With DFT-PBEsol, we obtain for a neutral Cu vacancy (next to 10 Cu) in YCu11Zn in P-1 (26-atom cell) a mean density of states in a window of roughly ±0.4 eV centred on EF of 0.376 states/eV per atom.
With OFR2, we obtain for Ag4Al2Mg in R-3m, #166 a mean density of states in a window of roughly ±0.4 eV centred on EF of 0.279 states/eV per atom.
With r2SCAN+rVV10, we obtain for Al3Pd2RhZr3 (10-10) in P-62m, #189 (film 6.2 angstroms in thickness) (remark: doubtful) a mean density of states in a window of roughly ±0.2 eV centred on EF of 0.963 states/eV per atom.
With DFT-PBEsol, we obtain for a neutral Sn vacancy (site 1 of 3) in Ba2Au3Sn4Ge in P-4m2 (30-atom cell) a mean density of states in a window of roughly ±0.4 eV centred on EF of 0.389 states/eV per atom.
With DFT-PBEsol, we obtain for Sc6SnZn5 in Cmmm, #65 a heat of formation of -0.4 eV per atom.
Calculations on FeLiO8W2 in C2/c, #15 with DFT-r2SCAN (remark: not the ground state) yield a calculated largest energy gap near the Fermi level of 1.639 eV and a calculated energy gap between occupied and unoccupied states of 1.639 eV.
Calculations on a Co atom occupying a Cu lattice site in CuPd2Sc in P4/mmm, #123 (substitution level 1/8) with DFT-HSE06 yield an energy of substitution of 0.8 eV.
With DFT-HSE06, we obtain for a neutral Sb monovacancy (site 1 of 4) in Al5In2Sb7 in Imm2, #44 (calculated in a cell of 28 atoms) (remark: doubtful: a missing or small moment may come from starting with too little spin, or none) a calculated energy gap between occupied and unoccupied states of 0.000 eV, a total spin magnetic moment of the cell of 0.000 μ_B and a largest single-site spin moment (m_max) of 0.000 μ_B.
Calculations on BrFOSn2 (110) in Cmme, #67 (film 5.1 angstroms in thickness) with HISS (remark: doubtful: it includes the strain energy of another functional's geometry) yield a γ_surf of 0.1 J/m2.
Calculations on CoCrP2 (001) in P21/m, #11 (film 11.6 angstroms in thickness) with HSE03 (remark: doubtful: it includes the strain energy of another functional's geometry) yield a γ_surf of 2.2 J/m2.
With TM, we obtain for a Cl atom occupying a S lattice site in a sheet of STa2 (substitution level 1/8) (remark: doubtful) a workfunction of 4.5 eV.
Calculations on the (10-10) surface of Zr2Pd4ZnAl in P-3m1 (7.4 Å film) with DFT-HSE06 yield a calculated energy band gap of 0.0 eV.
Calculations on ordered Mg0.4Cd0.2Zn0.4S (100) in I-4m2, #119 (film 7.8 angstroms in thickness) with r2SCAN+D3(BJ)-ATM yield an ionization energy of 6.3 eV.
Calculations on a neutral Ge vacancy (site 1 of 12) in SnGe6Si in Cm (32-atom cell, from the pure elements) with DFT-r2SCAN yield a formation energy of 2.2 eV.
Calculations on AuTi2 (001) in I4/mmm, #139 (film 22.3 angstroms in thickness) with HSE03 yield a workfunction of 4.2 eV.
Calculations on ordered Mg0.5Hg0.5Te in Pmn21, #31 with mBEEF yield a volume of 34 Å³ per atom.
With DFT-PBEsol, we obtain for As2O8SrZr in C2/m, #12 a relative permittivity εr (electronic contribution, averaged over directions) of 3.367 and a n_avg (long-wavelength limit, mean over directions) of 1.835.
Calculations on AgCuNiSn (010) in P21/m, #11 (film 6.5 angstroms in thickness) with DFT-HSE06 (remark: doubtful) yield a mean density of states in a window of roughly ±0.2 eV centred on EF of 0.324 states/eV per atom.
With DFT-HSE06, we obtain for a (0001) film of CoCu2Ni3 (about 12 Å thick, with palladium in place of the outermost nickel) (remark: doubtful: the run may have ended in a false, metastable or unconverged electronic or spin state) a workfunction of 4.8 eV.
Calculations on ScBN2 in C2/m with DFT-r2SCAN yield a heat of formation of -1.3 eV per atom.
Calculations on CrMn2Ni (110) in P4/mmm, #123 (film 6.1 angstroms in thickness) with DFT-PBEsol (remark: doubtful) yield a γ_surf of 2.4 J/m2.
Calculations on a neutral S-on-Ga antisite (site 1 of 2) in In2GaSe2S in P3m1 (36-atom cell) with r2SCAN+D3(BJ) yield a total spin magnetic moment of the cell of 1 μ_B and a largest single-site spin moment (m_max) of 0.248 μ_B.
Calculations on a sheet of GaGeSbSe with DFT-PBEsol (remark: doubtful) yield an ionization energy of 4.9 eV.
With DFT-r2SCAN, we obtain for CuHf5Zn4 (110) in P4/mmm, #123 (film 9.2 angstroms in thickness) an average nearest-neighbor distance of 2.788 Å, a slab thickness between the outermost nuclei of 7.051 Å and a shortest interatomic distance d_min of 2.644 Å.